DFT results

Crystal	Space group	Case	Theory	Remark	Result
CdTlPSe	R3m	on the lattice of CdInPSe	r2SCAN meta-GGA	-	mean distance to the nearest neighbour 2.564 Å; mean distance from the Tl site to its 4 nearest neighbours 2.602 Å
Ga₃AlN₂As₂	Cm	in the Ga₃AlN₂P₂ lattice	r2SCAN meta-GGA	-	mean distance to the nearest neighbour 2.050 Å; mean distance from the As site to its 4 nearest neighbours 2.325 Å
K₂CdSnS₄	C2	+1.6% [010] uniaxial strain, lateral dimensions fixed	r2SCAN meta-GGA	-	mean distance to the nearest neighbour 2.616 Å; shortest distance from K to its first shell of neighbours 3.054 Å; longest distance from K to its first shell of neighbours 3.579 Å
TiNiSi₄	P4/mmm	+1.6% biaxial strain parallel to (100), zero out-of-plane strain	r2SCAN meta-GGA	-	mean distance to the nearest neighbour 2.414 Å; shortest distance from Ni to its first shell of neighbours 2.362 Å; longest distance from Ni to its first shell of neighbours 2.371 Å
Mo2Si	P4/nmm	on the lattice of Ti2Si	r2SCAN meta-GGA	-	mean distance to the nearest neighbour 2.597 Å; mean distance from the Mo site to its first shell of neighbours 2.639 Å
In₅AlN₃P₃	P3m1	shear strain of +5.4% between the [0001] and [11̄00] directions	r2SCAN meta-GGA	-	mean distance to the nearest neighbour 2.219 Å; shortest distance from N to its first shell of neighbours 1.880 Å; longest distance from N to its first shell of neighbours 2.278 Å
YInGe2O7	C2	+2% biaxial strain in the (001) plane, other dimensions held	r2SCAN meta-GGA	-	mean distance to the nearest neighbour 1.845 Å; shortest distance from O to its first shell of neighbours 1.756 Å; longest distance from O to its first shell of neighbours 1.773 Å
Pb₂HgSn₃Se₆	C2/m	-	r2SCAN meta-GGA	doubtful: two programs disagree under PBEsol	mean distance to the nearest neighbour 2.807 Å; lattice constant a 18.55 Å
GaAl₂P₃	Imm2	+3% biaxial strain parallel to (001), zero out-of-plane strain	DFT (PBEsol)	-	mean distance to the nearest neighbour 2.411 Å; shortest distance from Al to its first shell of neighbours 2.411 Å; longest distance from Al to its first shell of neighbours 2.415 Å
Cs2Ga2As2O	C2/m	+6.75% shear strain between [100] and [010]	HSE06 hybrid DFT	-	mean distance to the nearest neighbour 2.426 Å; shortest distance from Ga to its first shell of neighbours 1.872 Å; longest distance from Ga to its first shell of neighbours 1.872 Å
LiNbO3-type zinc metastannate	R3c	+2.25% [0001] uniaxial strain, lateral dimensions fixed	r2SCAN meta-GGA	-	mean distance to the nearest neighbour 2.012 Å; shortest distance from Sn to its first shell of neighbours 2.057 Å; longest distance from Sn to its first shell of neighbours 2.112 Å
Cd₅S₄Se	Cm	+4.5% [010] uniaxial strain, lateral dimensions fixed	HSE06 hybrid DFT	-	mean distance to the nearest neighbour 2.587 Å; shortest distance from S to its first shell of neighbours 2.573 Å; longest distance from S to its first shell of neighbours 2.609 Å
Rb₂KCl₃	P3̄m1	in the Rb₂KBr₃ lattice	HSE06 hybrid DFT	-	mean distance to the nearest neighbour 3.423 Å; mean distance from the Cl site to its 6 nearest neighbours 3.438 Å
VWSi2C4	P3m1	on the lattice of NbWSi2C4	r2SCAN meta-GGA	-	mean distance to the nearest neighbour 1.944 Å; mean distance from the V site to its 4 nearest neighbours 1.979 Å
Ga₂SbBi	P4̄m2	-	r2SCAN meta-GGA	-	mean distance to the nearest neighbour 2.689 Å; lattice constant a 4.411 Å; lattice constant c 6.247 Å; mean distance from the Ga site to its 4 nearest neighbours 2.703 Å
PdSi₂	Fm3̄m	in the PdAl₂ lattice	r2SCAN meta-GGA	-	mean distance to the nearest neighbour 2.555 Å; mean distance from the Si site to its 4 nearest neighbours 2.555 Å
L10 VPt	-	+4.5% biaxial strain parallel to (100), zero out-of-plane strain	r2SCAN meta-GGA	-	mean distance to the nearest neighbour 2.684 Å; shortest distance from Pt to its first shell of neighbours 2.684 Å; longest distance from Pt to its first shell of neighbours 2.809 Å
Pt2Si	Immm	on the lattice of Cu2Si	r2SCAN meta-GGA	-	mean distance to the nearest neighbour 2.456 Å; mean distance from the Pt site to its 12 nearest neighbours 2.572 Å
TaS2	R-3m	+2.25% shear strain between [11-20] and [1-100]	r²SCAN+D3(BJ)	-	mean distance to the nearest neighbour 2.459 Å; shortest distance from Ta to its first shell of neighbours 2.459 Å; longest distance from Ta to its first shell of neighbours 2.469 Å
Ga₂Al₂AsBi₃	P3m1	in the Ga₂Al₂AsSb₃ lattice	r2SCAN meta-GGA	-	mean distance to the nearest neighbour 2.580 Å; mean distance from the Bi site to its 4 nearest neighbours 2.656 Å
tetragonal BaO2	I4/mmm	+4.5% shear strain between [001] and [110]	HSE06 hybrid DFT	-	mean distance to the nearest neighbour 1.878 Å; shortest distance from Ba to its first shell of neighbours 2.697 Å; longest distance from Ba to its first shell of neighbours 2.795 Å
nickel monosilicide	Pmmn	in the NiAl lattice	r2SCAN meta-GGA	-	mean distance to the nearest neighbour 2.398 Å; mean distance from the Si site to its 12 nearest neighbours 2.589 Å
La₂Co₃Ge	R3̄m	in the La₂Rh₃Ge lattice	r2SCAN meta-GGA	-	mean distance to the nearest neighbour 2.692 Å; mean distance from the Co site to its 12 nearest neighbours 2.969 Å
Hf₃ZrN₂	Amm2	in the ZrTi₃N₂ lattice	r2SCAN meta-GGA	-	mean distance to the nearest neighbour 2.099 Å; mean distance from the Hf site to its 3 nearest neighbours 2.111 Å